r2SCAN gives Pd6PtSi (R-3, no. 148) a 15 component of the elastic stiffness tensor in Voigt notation of 2.9 GPa. r2SCAN gives beta-FeHTi (Pmma, no. 51) a 44 component of the elastic stiffness tensor in Voigt notation of 78.7 GPa, a 55 component of the elastic stiffness tensor in Voigt notation of 110 GPa and a 66 component of the elastic stiffness tensor in Voigt notation of 77.2 GPa. r2SCAN predicts that ScC (scandium monocarbide) (Pnma, no. 62) has a 11 component of the elastic stiffness tensor in Voigt notation of 278 GPa, a 12 component of the elastic stiffness tensor in Voigt notation of 65.9 GPa, a 13 component of the elastic stiffness tensor in Voigt notation of 107 GPa, a 22 component of the elastic stiffness tensor in Voigt notation of 364 GPa, a 23 component of the elastic stiffness tensor in Voigt notation of 86.8 GPa and a 33 component of the elastic stiffness tensor in Voigt notation of 297 GPa. r2SCAN predicts that Ge3Pt4Sr2Zn (P-4m2, no. 115) has a 11 component of the elastic stiffness tensor in Voigt notation of 155 GPa, a 12 component of the elastic stiffness tensor in Voigt notation of 69.3 GPa, a 13 component of the elastic stiffness tensor in Voigt notation of 103 GPa, a 33 component of the elastic stiffness tensor in Voigt notation of 146 GPa, a 44 component of the elastic stiffness tensor in Voigt notation of 35.2 GPa and a 66 component of the elastic stiffness tensor in Voigt notation of 3.7 GPa. r2SCAN predicts that TiFeRhGa (F-43m) has a 11 component of the elastic stiffness tensor in Voigt notation of 319 GPa, a 12 component of the elastic stiffness tensor in Voigt notation of 116 GPa and a 44 component of the elastic stiffness tensor in Voigt notation of 123 GPa. r2SCAN gives ScRuAs (P-62m) a 11 component of the elastic stiffness tensor in Voigt notation of 297 GPa, a 12 component of the elastic stiffness tensor in Voigt notation of 109 GPa, a 13 component of the elastic stiffness tensor in Voigt notation of 104 GPa, a 33 component of the elastic stiffness tensor in Voigt notation of 280 GPa and a 44 component of the elastic stiffness tensor in Voigt notation of 84.2 GPa. r2SCAN predicts that BaTaO2N (BTON) (P4mm, no. 99) has a 11 component of the elastic stiffness tensor in Voigt notation of 345 GPa, a 12 component of the elastic stiffness tensor in Voigt notation of 115 GPa, a 13 component of the elastic stiffness tensor in Voigt notation of 92.0 GPa, a 33 component of the elastic stiffness tensor in Voigt notation of 104 GPa, a 44 component of the elastic stiffness tensor in Voigt notation of 103 GPa and a 66 component of the elastic stiffness tensor in Voigt notation of 119 GPa. r2SCAN gives Mo3NaSe3 (P63/m, no. 176) a 11 component of the elastic stiffness tensor in Voigt notation of 40.8 GPa, a 12 component of the elastic stiffness tensor in Voigt notation of 21.9 GPa, a 13 component of the elastic stiffness tensor in Voigt notation of 15.7 GPa, a 33 component of the elastic stiffness tensor in Voigt notation of 267 GPa and a 44 component of the elastic stiffness tensor in Voigt notation of 13.9 GPa. r2SCAN+rVV10 predicts that C14H11N3S2 (P-1) has a 45 component of the elastic stiffness tensor in Voigt notation of 0.1 GPa, a 46 component of the elastic stiffness tensor in Voigt notation of 0.7 GPa and a 56 component of the elastic stiffness tensor in Voigt notation of -0.7 GPa. r2SCAN gives Hf4In5Mn2 (P2/m, no. 10) a 11 component of the elastic stiffness tensor in Voigt notation of 148 GPa, a 12 component of the elastic stiffness tensor in Voigt notation of 62.0 GPa, a 13 component of the elastic stiffness tensor in Voigt notation of 54.8 GPa, a 22 component of the elastic stiffness tensor in Voigt notation of 150 GPa, a 23 component of the elastic stiffness tensor in Voigt notation of 59.9 GPa and a 33 component of the elastic stiffness tensor in Voigt notation of 179 GPa. r2SCAN predicts that Mg2NbO6Sc (R3, no. 146) has a 11 component of the elastic stiffness tensor in Voigt notation of 305 GPa, a 12 component of the elastic stiffness tensor in Voigt notation of 126 GPa, a 13 component of the elastic stiffness tensor in Voigt notation of 97.7 GPa, a 33 component of the elastic stiffness tensor in Voigt notation of 270 GPa, a 44 component of the elastic stiffness tensor in Voigt notation of 87.5 GPa and a 14 component of the elastic stiffness tensor in Voigt notation of 9.5 GPa. r2SCAN predicts that CaPt(PO4)2 (P-3) has a 11 component of the elastic stiffness tensor in Voigt notation of 134 GPa, a 12 component of the elastic stiffness tensor in Voigt notation of 46.4 GPa, a 13 component of the elastic stiffness tensor in Voigt notation of 50.7 GPa, a 33 component of the elastic stiffness tensor in Voigt notation of 103 GPa, a 44 component of the elastic stiffness tensor in Voigt notation of 37.2 GPa and a 14 component of the elastic stiffness tensor in Voigt notation of 6.3 GPa.